Calculated properties

Q: What does r²SCAN give for Co2BeGe in P-6m2?
A: The maximum local magnetic moment is 1.09 Bohr magnetons, the magnetisation μ_0M is 0.00 T, the magnitude of the spin polarization at the Fermi level is 0.00 % and the energy by which FM order is favored over the best competing order is -24 meV per magnetic atom.

Task: estimate the r²SCAN result for BaAl2ZrO6 in Pbcn.
Answer: net magnetization 0.00 Bohr magnetons per atom

Q: What does HSE06 give for BaCrRuH7 in P42/mmc?
A: The theoretical band gap E_g is 0.46 eV.

Task: estimate the the relaxation of a second structure type (r²SCAN) result for fluorite-type PbO2.
Answer: E_g^DFT (rutile phase) 0.00 eV

Q: What does r²SCAN give for HfO2 in P321?
A: The theoretical minimum direct band gap is 4.93 eV.
Experimentally, HfO2 (phase not stated) has a smallest direct gap of 5.9 eV.

Task: estimate the r²SCANh result for Cr2V2O2(BO4)(PO4) in C2.
Answer: formation energy from the elements -2.61 eV atom⁻¹

Task: estimate the r²SCAN result for Li2SrCr2Se5 in C2/m (remark: the magnetic order is undecided).
Answer: net magnetization 0.60 Bohr magnetons per atom

Q: What does r²SCAN give for Ti3Ru8B6 in Pbam (no spin)?
A: The density is 8.77 g cm⁻³, the E_coh per atom is 6.59 eV atom⁻¹ and the density of states at the Fermi level is 0.209 per eV per atom.

Q: What does r²SCAN give for V2AuGe in P-1?
A: The theoretical band gap E_g is 0.00 eV.

Q: What does r²SCAN give for Ba3Ir2O9 in R-3c?
A: The density is 7.64 g cm⁻³, the energy relative to competing phases is -28 meV/atom and the E_coh per atom is 5.17 eV atom⁻¹.

Task: estimate the r²SCAN result for Ga2GeO5 in R-3m.
Answer: formation energy from the elements -1.79 eV atom⁻¹

Q: What does r²SCAN+rVV10 give for YAu3S3 in Pbcm?
A: The theoretical minimum direct band gap is 1.67 eV.

Task: estimate the r²SCAN+U result for Li5Mn7O16 in Pnnm.
Answer: shear modulus 70 GPa and elastic modulus 178 GPa

Task: estimate the r²SCAN+rVV10 result for HgBe3O4 in Pmn21.
Answer: density 6.32 g cm⁻³, energy relative to competing phases 157 meV/atom and E_coh per atom 5.20 eV atom⁻¹

Task: estimate the r²SCAN result for Sr3RuSb3 in P-6m2.
Answer: volume per atom 32.2 Å^3/atom

Task: estimate the r²SCAN+rVV10 result for SiTe3 in P41.
Answer: net magnetization 0.00 Bohr magnetons per atom

Task: estimate the r²SCAN result for HfNb2O5 in P-1.
Answer: volume per atom 12.6 Å^3/atom

Q: What does r²SCAN give for KSmAg6Sc3NbO12 in P312 (remark: 4f moments left out)?
A: The net magnetization is 0.00 Bohr magnetons per atom.

Task: estimate the r²SCAN+rVV10 result for RbPbCl3 in P63/mmc.
Answer: volume per atom 37.2 Å^3/atom

Q: What does r²SCAN+rVV10 give for Zr2CO6 in P-1?
A: The net magnetization is 0.00 Bohr magnetons per atom.

Q: What does r²SCAN give for ZnAlMoS4 in Imm2?
A: The net magnetization is 0.00 Bohr magnetons per atom.

Task: estimate the r²SCAN+rVV10 result for Sc2SnO5 in Cmcm.
Answer: net magnetization 0.00 Bohr magnetons per atom

Q: What does r²SCAN+U give for SrGe2O5 in P212121?
A: The net magnetization is 0.00 Bohr magnetons per atom.

Task: estimate the PBEsol result for Hf3Mn2GaN in Fd-3m.
Answer: density 12.07 g cm⁻³, energy relative to competing phases 62 meV/atom and density of states at the Fermi level 0.83 per eV per atom